Calculated properties

Task: estimate the HSE06 on r2SCAN+rVV10 geometries result for ZrO2:Ga (Pca2₁, 6.25% cation-site substitution, 1.56% of O sites vacant for charge balance) (film orientation (001), biaxial strain -3%, one Zr30Ga2O63 SQS, switching path: uniform, via tetragonal) (remark: not checked against measurements).
Answer: energy barrier for polarization reversal 52.6 meV per formula unit

Task: estimate the PBEsol result for interstitial Zn in tetragonal hafnium(IV) silicate (space group I41/amd) (lowest-energy state along the hop path) (remark: not checked against measurements).
Answer: minimum principal component of the elastic dipole tensor for q = 0 (positive = expansive) 13.6 eV, middle principal value of the elastic dipole tensor P_ij at q = 0 (positive = expands the crystal) 16.8 eV and largest principal value of the elastic dipole tensor in charge state 0 (positive for lattice expansion) 23.9 eV

Q: What does HSE06 give for Hf0.75Zr0.25O2 in the tetragonal P42/nmc structure with Ca replacing 3.12% of the cations, charge-balanced by vacancies on 1.56% of the O sites (0 GPa, Hf23Zr8CaO63 quasirandom supercell, single configuration) (remark: not checked against measurements)?
A: The min(a_pc, b_pc, c_pc) is 5.076 angstrom, the median of the three pseudocubic lattice parameters is 5.076 angstrom and the pseudocubic long-axis length is 5.182 angstrom.

Task: estimate the optB88-vdW//rev-vdW-DF2 result for SiH2Cl2 adsorbed on Si-terminated CoSi2(111) precovered with 1.3 iPr-amd per nm² (1.49 nm² cell, iPr-amd: N,N'-diisopropylacetamidinate) (remark: the same calculation in rev-vdW-DF2 missed its lab check on clean surfaces; the clean surface's cell may differ in width).
Answer: change in adsorbate binding energy from the clean surface (positive = weakened, negative = strengthened) -0.06 eV

Q: What does RPBE//rev-vdW-DF2 give for the dissociation of adsorbed CHCHCHCHCCHCH into adsorbed CHCHCCHCHCHC and H on Rh(100)?
A: The energy barrier for the surface reaction from the adsorbed initial state is 0.64 eV.

Task: estimate the r2SCAN+rVV10 result for non-polar orthorhombic HfO2 (space group Pbcn) co-doped with 9.38 cat.% Al and 9.38 cat.% P (0 GPa, Hf26Al3P3O64 quasirandom supercell, single configuration) (remark: not checked against measurements).
Answer: min(a_pc, b_pc, c_pc) 4.874 angstrom, median of the three pseudocubic lattice parameters 5.035 angstrom and pseudocubic long-axis length 5.403 angstrom

Q: What does optB88-vdW//rev-vdW-DF2 give for H2* + O* → OH* + H* on an Si-terminated Mo5Si3(110) slab (remark: the same calculation in rev-vdW-DF2 missed its lab check; DFT didn't follow the whole path)?
A: The ΔE‡ from the separately adsorbed reactants is 0.99 eV.

Task: estimate the HSE06 result for interstitial H neighboring a substitutional Hf impurity at the Al site in theta-aluminum(III) oxide (space group C2/m) (charge -1, spin 1/2, on the Al site with 6 O at a mean 1.93 Å, about Cs symmetry, nucleus: O with 3 Al at 1.86 to 1.94 Å and 1 Hf at 2.10 Å, 2.1 Å from the atom with the most spin).
Answer: p contribution to the site's PAW-sphere spin magnetisation 0.039 electrons